Simulation summary

| crystal | space group | system | lab value | method | remark | result |
|---|---|---|---|---|---|---|
| hexagonal BAs | P6₃/mmc | isolated sheet, 3L | bulk BAs (F-43m): smallest direct gap 4.12 eV (298 K, ellipsometry) | LDA (VWN) | doubtful: the gap is so narrow that the bands may be crossed or inverted | calculated smallest direct gap 0.078 eV |
| trigonal Mg₃MnZn₂O₆ | P3m1 | neutral Mg vacancy (site 1 of 3), periodic cell with 36 atoms | - | DFT-PBEsol | not the ground state | density of states within about 0.4 eV of the Fermi level 0.116 states/eV per atom; spin polarisation near the Fermi level 82.49 %; net spin moment of the cell 13 μB; largest spin moment on one atom 3.399 μB |
| BaMg2Tl | Fm-3m | (110) surface, 5.4 Å film | - | PBE+D3(BJ) | - | work function 2.3 eV |
| γ-Ge₃N₄ | - | In-for-Ge substitution (4-fold site), 1-in-12 replacement | - | DFT-PBEsol | - | lattice constant a 8.336 Å; mean distance from the doped site to its 4 nearest neighbours 2.065 Å; change in volume per atom 3.243 % |
| tetragonal BaLi₂GeS₄ | I4̄2m | neutral S vacancy, periodic cell with 32 atoms | - | DFT-r2SCAN | - | mean outward shift of the defect site's first shell of neighbours 0.047 Å; largest shift of a host atom 0.389 Å |
| zinc-blende BP(110) surface | - | t_film = 20.8 Å | bulk BP (zinc blende, F-43m): band gap 2.0 eV | DFT-PBEsol | - | calculated band gap 0.3 eV |
| L12 FePd₃ | - | - | - | MEAM (force field) | - | volume 14 Å³ per atom |
| Sn4S5Se3 | Pm | - | - | PET-OMAD-S+D3(BJ) (machine-learned potential) | without LO-TO splitting | highest zone-center phonon frequency 314 cm⁻¹ |
| trigonal GaAlP₂(112̄0) surface | P3m1 | t_film = 3.8 Å | - | HSE06@PBE | - | ionization potential 6.4 eV |
| orthorhombic W₃MoSi₈ | Cmmm | - | - | DFT (LDA) | - | density of states within about 0.4 eV of the Fermi level 0.124 states/eV per atom |
| orthorhombic Lu₃Pt₃InSn₂ | Amm2 | - | - | LAK | doubtful: it includes the strain energy of another functional's geometry | formation energy -1.1 eV per atom |
| tetragonal WGeSi | I4mm | Bi-for-Ge substitution, 1-in-9 replacement | - | PET-OMat-S (machine-learned potential) | - | substitution energy 3.0 eV |
| rhombohedral In₃AlN₄ | R3m | - | - | DFT-PBE | - | lattice constant a 3.447 Å; lattice constant c 34.08 Å |
| orthorhombic WMoO₆ | Pmc2₁ | isolated sheet, 2L | - | HSE06@PBE | doubtful | electron affinity 7.5 eV |
| hexagonal YV₆Sn₆ | P6/mmm | - | - | SCAN | - | density of states within about 0.4 eV of the Fermi level 0.562 states/eV per atom |
| orthorhombic GaAlAs₂(100) surface | Pmn2₁ | t_film = 8.1 Å | - | DFT-r2SCAN | - | calculated band gap 1.9 eV |
| Fe | Fm-3m | Cu substituting for Fe, 1 in 27 | - | DFT-PBEsol | doubtful | lattice constant a 3.410 Å; mean distance from the doped site to its 12 nearest neighbours 2.457 Å; change in volume per atom 0.610 % |
| monoclinic SnGeSi₄O₁₂ | C2 | - | - | HSE06@PBE | - | calculated band gap 5.5 eV |
| monoclinic Sc₄InN₅(110) surface | C2/m | t_film = 12.1 Å | - | DFT-PBE | - | ionization potential 3.9 eV |
| perovskite YCrO₃ | - | - | - | DFT-PBEsol | not the ground state | formation energy -2.9 eV per atom |
| hexagonal TaNb₅N₆ | P6̄ | - | - | DFT-PBE | doubtful | density of states within about 0.4 eV of the Fermi level 0.142 states/eV per atom |
| hexagonal MgY₂C₂(112̄0) surface | P6̄m2 | t_film = 7.5 Å | - | DFT-r2SCAN | doubtful: it includes the strain energy of another functional's geometry | surface energy 1.3 J/m² |
| tetragonal ZrO₂(100) surface | - | t_film = 9.0 Å | ZrO2 (phase not stated): electron affinity 2.4 eV | PBE0@PBE | - | electron affinity 1.0 eV |
| Hf2ZrNbN4 | Cmmm | neutral Nb vacancy, 32-atom cell | - | DFT-r2SCAN | - | mean outward shift of the defect site's first shell of neighbours 0.056 Å; largest shift of a host atom 0.096 Å |